Calculated properties

Compound  Case  Theory  Remark  Result
bare α-quartz SiO2(0001), closed by siloxane bridges  band of the antisymmetric Si-O stretch of O bonded to Hf and two Si (the higher in wavenumber of 2 such; one mode per cell) at the reacting site after the step HfCl4 → HfCl3* + Cl*, 1.4 nm² cell  DFT (PBEsol)  not checked against measurements; the product may have lower forms; rough, from few k-points  absolute IR intensity A per cell (E ∥ surface, both directions summed) 410 km/mol
Si(001)(2×1)-H  band of the scissor of BH2 bonded to two Si (one mode per cell) at the reacting site after the step BH3(g) + H* → BH2* + H2(g) (at a surface Si atom), 2.4 nm² cell  r2SCAN+rVV10  not checked against measurements; this method's intensities are noisy on Si and Ge, and weak ones by twofold or more; the product may have lower forms  surface-normal component of the infrared intensity per cell 5.2 km/mol